Calculated properties

## monoclinic (P21/c) HfO2 with Be on 6.25% of the cation sites and compensating vacancies on 3.12% of the O sites, stress-free, one quasi-random Hf30Be2O62 cell
PBEsol results
remark: not checked against measurements
computed band gap (counting any defect levels): 3.90 eV

## Si(100)-(2×1) passivated with one F per dimer atom (two per dimer), etch step (*O)2(*SiF)SiF + F(g) → (*O)(*SiF)SiF2 + *O• (F• breaking the Si-O back bond, from the Si side; O inserted in two of its back bonds), cell area 1.18 nm²
rev-vdW-DF2//r2SCAN+rVV10 results
remark: r2SCAN+rVV10 missed its lab check on barriers; a barrierless path may exist; its electronic state is in doubt; other bonds change too; semilocal DFT tends to lower or remove radicals' barriers; the saddle covers only a later part of the step; the saddle covers only part of the step
reverse barrier: 1.24 eV

## a free-standing (112) film of 8 cation layers cut from tetragonal (P42/nmc) HfO2, indexed on a 3.6 × 3.6 × 5.2 Å cell, with 1 HCl taken up on each face per 36 Å² cell
r2SCAN+rVV10 results
remark: not checked against measurements; it may have no barrier to the lower form; only metastable
effective coordination number (ECoN) of cation layer 1, counted from the surface (average of the two surfaces): 5.6
effective coordination number (ECoN) of cation layer 2, counted from the surface (average of the two surfaces): 6.1
effective coordination number (ECoN) of cation layer 3, counted from the surface (average of the two surfaces): 7.1
effective coordination number (ECoN) of cation layer 4, counted from the surface (average of the two surfaces): 6.5

## gas-phase dissociative electron attachment e⁻ + MoMe2 → MoMe + CH3⁻
ωB97M-V//ωB97X-D3(BJ) results
remark: not checked against measurements
thermodynamic threshold energy at 0 K: 2.30 eV

## NH3* → NH2* + H* on acac-precovered Ir(111) (3.1 acac/nm²), 1.61 nm² cell, acac: acetylacetonate
optB88-vdW//rev-vdW-DF2 results
remark: the same calculation in rev-vdW-DF2 missed its lab check on clean surfaces' barriers; the layer rearranges into a lower form than its reference; the layer has a lower arrangement that the search missed; the search may have missed a lower arrangement of the layer
reverse E_a relative to isolated adsorbed products: 0.56 eV

## P on Se's site beside a vacancy of Se in the same plane in free-standing monolayer 2H-WSe2
r2SCAN+rVV10 results
remark: not checked against measurements
formation energy when neutral (from black P and solid Se): 4.28 eV

## pair of neutral C and Ag atoms in vacuum, lowest of the calculated electronic states
scalar-relativistic r2SCAN results
HOMO energy at 0.45 Å: -4.76 eV
HOMO energy at 0.5 Å: -5.29 eV
HOMO energy at 0.6 Å: -4.45 eV
HOMO energy at 0.7 Å: -4.28 eV
HOMO energy at 0.8 Å: -4.32 eV
HOMO energy at 0.9 Å: -4.46 eV

## 2×1 reconstruction of the clean Ge(001) surface, neutral Sn atom on Ge's site, surface supercell of 1.28 nm²
HSE06-D3(BJ)//r2SCAN+rVV10 results
remark: r2SCAN+rVV10 missed its lab check; includes a rearrangement of the surface
segregation energy from the ninth to the third atomic layer (under a dimer row), negative if favourable: -0.04 eV

## wurtzite AlN with Ca on 4.17% of the cation sites and Si on 4.17% of the cation sites, stress-free, one quasi-random Al44Ca2Si2N48 cell
r2SCAN results
remark: the same calculation in r2SCAN+rVV10 missed its lab check
k_t^2: 6.4 %

## gaseous RuH3, name: ruthenium trihydride
ωB97X-D3(BJ) results
ZPVE: 0.530 eV

## Si-Sn co-doped m-HfO2 (P21/c), 3.12 cat% Si and 3.12 cat% Sn, fully relaxed Hf30SiSnO64 supercell, one special quasi-random structure
PBEsol results
remark: not checked against measurements
shortest edge length of the pseudo-cubic unit cell: 5.085 angstrom
pseudocubic lattice parameter b_pc, with a_pc ≤ b_pc ≤ c_pc: 5.142 angstrom
longest pseudocubic axis: 5.295 angstrom

## clean (110) surface of molybdenum, MoCl5 adsorbed on a full inhibitor layer of methanethiol (bound by MeSH → CH3S* + ½ H2; 7.8 per nm²), less one molecule per cell,, A = 1.54 nm², P = 10 Pa
transition-state theory on optB88-vdW//r2SCAN+rVV10 results
remark: not checked against measurements; each molecule is taken to wait as the bound ion; the adsorbed precursor is ionized, so this holds only at about one per cell; with estimated vibrations
log₁₀ of the equilibrium fractional surface coverage of the undissociated molecule at 400 °C, reactions excluded: 0.0